Computed values

MnAuSb [F-43m], on the lattice of MnPtSb
functional: revPBE
theoretical Eg: 0.0 eV

Mo2S2SeTe [P3m1], -3% biaxial strain in the (0001) plane
functional: GW (G₀W₀@PBE)
theoretical Eg: 0.9 eV

ScBN2 [P3m1, No. 156]
functional: LDA
theoretical Eg: 1.9 eV

ScGaO3 [R3c, No. 161], same cell size and shape as InGaO3
functional: r2SCANh
theoretical Eg: 5.0 eV

Al3NP2 [I-4m2]
functional: PBE
theoretical Eg: 0.8 eV

Cu2ScGaO4 [P-3m1, No. 164]
functional: HSE06
theoretical Eg: 2.5 eV

HgZn5SeTe5 [P3m1, No. 156]
functional: HSE06@PBE
theoretical Eg: 0.8 eV

Li2Ag4O3 [P-3m1, No. 164], under an applied pressure of 8 GPa
functional: PBE
theoretical Eg: 0.0 eV

Zr3S4Se2, 2D form
functional: PBEsol
theoretical Eg: 0.6 eV

HfTi3N4 [Cmmm, No. 65], biaxially strained by +2% in the (001) plane, cell otherwise fixed
functional: AM05
theoretical Eg: 0.0 eV

ZrSSe [P-3m1, No. 164], under an applied pressure of 2 GPa
functional: r2SCAN
theoretical Eg: 0.3 eV
expt.: ZrSSe (P-3m1): band gap = 1.46 eV (single crystal, n-type, approximate)

Sr2OI2 [Ibam, No. 72]
functional: HSE06@PBE
theoretical Eg: 4.4 eV

InNbO3 [R32, No. 155]
functional: r2SCAN
theoretical Eg: 0.0 eV

wurtzite aluminum arsenide [P6_3mc, No. 186], -3% biaxial strain parallel to (10-10)
functional: PBE0
theoretical Eg: 2.6 eV
expt.: unstrained AlAs (F-43m): band gap = 2.16 eV (approximate)

Y6ScGaN8 [P2/m, No. 10]
functional: HSE06
theoretical Eg: 1.3 eV

In2GaP3 [Imm2]
functional: HSEsol
theoretical Eg: 1.4 eV

LiNbSe3 [C2/m, No. 12]
functional: PBEsol
theoretical Eg: 0.0 eV

zinc-blende SrO [F-43m]
functional: HSE06@PBE
theoretical Eg: 4.0 eV
expt.: SrO (phase not stated): band gap = 5.7 eV (indirect, approximate)

LiAuB2C2 [P-3m1, No. 164]
functional: r2SCAN+rVV10
theoretical Eg: 0.0 eV

MgHg4S5 [I-4m2, No. 119]
functional: B3LYP
theoretical Eg: 1.2 eV

CdHfAs2 [R3m, No. 160], under an applied pressure of 1 GPa
functional: r2SCAN+rVV10
theoretical Eg: 0.7 eV

Mg8S7Se [P3m1, No. 156]
functional: PBEsol+D3(BJ)
theoretical Eg: 2.7 eV

GeBi3SbSe7 [P3m1, No. 156]
functional: LDA
remark: doubtful: the gap is so narrow that the bands may be crossed or inverted
theoretical Eg: 0.1 eV

TaMo3S8 [P-6m2, No. 187], biaxially strained by +3% in the (0001) plane, cell otherwise fixed
functional: GFN1-xTB (tight binding)
remark: doubtful: it relaxed to a cell whose proportions differ from the given one's by over 8%
theoretical Eg: 0.0 eV

Ti5NbC3N3 [Cm], -0.8% uniaxial strain along [100]
functional: r2SCAN
theoretical Eg: 0.0 eV

Ga5Sc3N8 [P3m1, No. 156], same cell size and shape as Ga5Al3N8
functional: r2SCAN+SOC
theoretical Eg: 3.3 eV

Ga3AlN4 [P3m1, No. 156]
functional: r2SCAN+rVV10
theoretical Eg: 2.8 eV
expt.: Al0.25Ga0.75N (alloy): optical gap = 4.2 eV (film, nanostructure, 10 K, approximate absorption edge, waveguide layer in GaN quantum dot heterostructure, photoluminescence excitation)

TaNbP2 [Imm2], Imm2 order with 17% unlike pairs
functional: PBE
theoretical Eg: 0.0 eV

GeSi3 [Fmm2, No. 42], uniaxial strain ε = -1.5% along [001]
functional: GFN1-xTB (tight binding)
remark: doubtful: the gap is so narrow that the bands may be crossed or inverted
theoretical Eg: 0.1 eV

ScPb2SbO6 [P4/mmm, No. 123], under an applied pressure of 2 GPa
functional: r2SCAN
theoretical Eg: 2.7 eV

ZrTiSi4 [F222, No. 22], uniaxial strain ε = +1.6% along [010]
functional: rSCAN
theoretical Eg: 0.0 eV

In8P7As [Cm]
functional: HSE06@PBE
theoretical Eg: 1.1 eV